Calculated properties

Compound & Symmetry & System & Theory & Result & experiment \\
\hline
MoS$_2$ (molybdenum sulfide) & - & nanosheet, biaxial in-plane strain ε = +3% & DFT (PBE) & lowest optical phonon at the zone centre (negative if imaginary) 266.4 cm⁻¹ & - \\
MgPb$_4$SSe$_4$ & I4mm, No. 107 & - & MACE-MPA-0 (machine-learned potential) & lowest optical phonon at the zone centre (negative if imaginary) -103.7 cm⁻¹ & - \\
HfO$_2$ (hafnium oxide) & Pca2$_1$, No. 29 & +1.6% [010] uniaxial strain & DFT (PBEsol) & lowest optical phonon at the zone centre (negative if imaginary) 121.1 cm⁻¹; mean electronic relative permittivity 5.079; long-wavelength refractive index (mean over directions) 2.254 & unstrained HfO2 (phase not stated): electronic permittivity = 4 (from refractive index squared), refractive index = 1.95 (infrared) \\
intermetallic W$_2$NiPt & Pmm2, No. 25 & - & PET-OMat-S (machine-learned potential) & lowest optical phonon at the zone centre (negative if imaginary) 73.22 cm⁻¹ & - \\
CaSr3O8 & R-3 & - & SevenNet-l3i5 (machine-learned potential) & lowest optical phonon at the zone centre (negative if imaginary) 90.49 cm⁻¹ & - \\
Ga2AlPSb2 & P3m1 & - & PET-MAD-S 1.6 (machine-learned potential) & lowest optical phonon at the zone centre (negative if imaginary) 47.08 cm⁻¹ & - \\
CdZnAs$_4$ (cadmium zinc arsenide) & F222, No. 22 & - & DFT (PBE) & lowest optical phonon at the zone centre (negative if imaginary) 43.87 cm⁻¹ & - \\
Ga$_2$AlAs$_3$ (gallium aluminum arsenide) & Imm2, No. 44 & +0.8% [010] uniaxial strain & DFT (PBE) & lowest optical phonon at the zone centre (negative if imaginary) 75.13 cm⁻¹ & - \\
4H-Ge & - & under +3.6% shear between [1-100] and [11-20] & r2SCAN meta-GGA & lowest optical phonon at the zone centre (negative if imaginary) 50.89 cm⁻¹ & - \\
wurtzite GaP & P6$_3$mc, No. 186 & (0001) in-plane biaxial strain of +3% & DFT (PBE) & lowest optical phonon at the zone centre (negative if imaginary) 78.51 cm⁻¹ & - \\
CuNiSe$_2$ (copper nickel selenide) & P3m1, No. 156 & - & PET-OMat-S (machine-learned potential) & lowest optical phonon at the zone centre (negative if imaginary) 25.65 cm⁻¹ & - \\
Li$_2$TaSe$_2$ (lithium tantalum selenide) & P-4m2, No. 115 & - & WC & lowest optical phonon at the zone centre (negative if imaginary) 60.69 cm⁻¹ & - \\
SiGe & P3m1, No. 156 & (0001) in-plane biaxial strain of -0.8% & PET-OMAD-S (machine-learned potential) & lowest optical phonon at the zone centre (negative if imaginary) 52.65 cm⁻¹ & - \\
intermetallic AuZnAl & F-43m, No. 216 & - & DFT (PBE) & lowest optical phonon at the zone centre (negative if imaginary) 150.2 cm⁻¹ & - \\
AlNbO$_4$ (aluminum niobium oxide) & P-4m2, No. 115 & - & MACE-MPA-0 (machine-learned potential) & lowest optical phonon at the zone centre (negative if imaginary) 31.60 cm⁻¹ & - \\
AlIn$_2$GaO$_6$ (aluminum indium gallium oxide) & R3, No. 146 & - & DFT (PBE) & lowest optical phonon at the zone centre (negative if imaginary) 133.5 cm⁻¹ & - \\